DFT results

- clean (100)-oriented TiN surface, reaction Ru(tmm)(CO)3 → Ru(tmm)(CO)2* + CO* (Ru(tmm)(CO)3 = tricarbonyl(trimethylenemethane)ruthenium) at a full inhibitor layer of 1-hexyne (bound by BuCCH → C6H9* + ½ H2; 5.6 per nm²), less one molecule per cell,, 1.78 nm² supercell: rev-vdW-DF2//r²SCAN+rVV10 (remark: not checked against measurements; from a constrained structure, not a true saddle; the top may be a constrained point on the way into the layer) transition-state energy relative to the separated reactants 0.32 eV, TS energy on the inhibited surface relative to that on the uninhibited surface, each at its best site 0.62 eV
- clean Ru(0001) surface, reaction Ru(tmm)(CO)3 → Ru(tmm)(CO)2* + CO* (Ru(tmm)(CO)3 = tricarbonyl(trimethylenemethane)ruthenium) at a full inhibitor layer of benzoic acid (bound by PhCOOH → C7H5O2* + ½ H2; 1.9 per nm²), 1.57 nm² supercell: r²SCAN+rVV10 (remark: not checked against measurements; the inhibitors move aside, over an unknown barrier; the top is only an upper limit; the top may be a constrained point on the way into the layer) transition-state energy relative to the separated reactants 1.07 eV, TS energy on the inhibited surface relative to that on the uninhibited surface, each at its best site 5.01 eV
- amorphous HfO₂ surface bearing 6.7 OH groups per nm², reaction O-H* + InMe3 → O-InMe2* + CH4 (InMe3 = trimethylindium) at a full inhibitor layer of butanethiol (bound by BuSH + OH* → C4H9S* + H2O; 3.3 per nm²), less one molecule per cell,, 1.19 nm² supercell: HSE06-D3(BJ)//r²SCAN+rVV10 (remark: not checked against measurements; one patch of a glass that a learned potential made) transition-state energy relative to the separated reactants -0.28 eV, E_TS − E_IS, with the adsorbed state as initial state (IS) 0.83 eV, TS energy on the inhibited surface relative to that on the uninhibited surface, each at its best site 0.55 eV, adsorbed-product state energy with respect to the isolated reactants -1.90 eV, energy of the separated products relative to the separated reactants -1.71 eV
- bare W(110), reaction Hf(MeCp)2Me(OMe) → C14H19HfO* + H* (by C-H scission; Hf(MeCp)2Me(OMe) = methoxo(methyl)bis(methylcyclopentadienyl)hafnium) at a full inhibitor layer of butanethiol (bound by BuSH → C4H9S* + ½ H2; 6.1 per nm²), less one molecule per cell,, 1.48 nm² cell: rev-vdW-DF2//r²SCAN+rVV10 (remark: not checked against measurements; an unconfirmed saddle; the reference layer relaxed to a lower form) transition-state energy relative to the separated reactants 1.73 eV, E_TS − E_IS, with the adsorbed state as initial state (IS) 2.36 eV, TS energy on the inhibited surface relative to that on the uninhibited surface, each at its best site 4.12 eV